{"compound": "ordered In0.5Ga0.25Al0.25Sb", "space_group": "No. 160", "system": "biaxial ε∥ = +2%, (0001) plane", "method": "DFT (PBEsol)", "strain energy [meV/atom]": 7.315, "mean in-plane stress σ∥ (positive = tensile) [GPa]": 1.794}
{"compound": "ordered W0.75Mo0.25S0.75Se1.25", "space_group": "No. 156", "system": "biaxial ε∥ = -3.6%, (0001) plane", "method": "PBE+D3(BJ)", "average volume per atom [Å³/atom]": 17.8}
{"compound": "silver zinc tin sulfide", "space_group": "No. 121", "system": "biaxial ε∥ = +2.4%, (100) plane", "method": "DFT (PBE)", "theoretical minimum vertical band gap [eV]": 0.171}
{"compound": "MoIr", "space_group": "No. 166", "system": "biaxial ε∥ = +1.5%, (0001) plane", "method": "r2SCAN meta-GGA", "DOS within ~0.2 eV of EF [states/eV per atom]": 0.760, "Fermi-surface average of vF [10⁵ m/s]": 6.523, "strain energy [meV/atom]": 13.64, "mean in-plane stress σ∥ (positive = tensile) [GPa]": 9.681}